DFT results

Within MS-PBEl, Cl substituting for O (Cl<sub>O</sub>) (site 2 of 4) in orthorhombic ordered Sr<sub>0.5</sub>Ca<sub>0.5</sub>RuO<sub>3</sub> (Amm2, No. 38) (substituted fraction x = 1/18) (remark: doubtful: it includes the strain energy of another functional's geometry) is found to have a substitution energy of 2.68 eV.